Calculated properties

| Formula | Space group | Theory | E_coh (RPA) [eV/atom] | Formation energy E_f at the RPA level [eV/atom] |
|---|---|---|---|---|
| Ir5Rh | P4/mmm | the RPA on formation and cohesion (on r2SCAN's orbitals) | 7.02 | -0.036 |